{"formula": "Zr", "sg": "P63/mmc", "case": "Zn substituting for Zr at an ⟨a⟩-type edge dislocation on the prismatic plane, b = 1/3⟨11-20⟩, line direction [0001], slip plane (1-100), one defect per 10.2 Å of dislocation line", "xc": "PBEsol", "dNN(Zn) in the bulk [Å]": 3.08, "Löwdin partial charge of Zn in bulk material [e]": 1.04}
{"formula": "GaSb", "sg": "F-43m", "case": "Zn on Ga's site at the Sb core of the 90° Shockley partial, Burgers vector 1/6⟨112⟩, line along ⟨110⟩, glide plane (111), core structure: glide set, with the double-period reconstruction, one defect per 17.3 Å of line", "xc": "r2SCAN", "nearest-neighbour distance of Zn in the bulk, charge state -1 [Å]": 2.62, "q_Löwdin(Zn), bulk, defect charge -1 [e]": 1.17}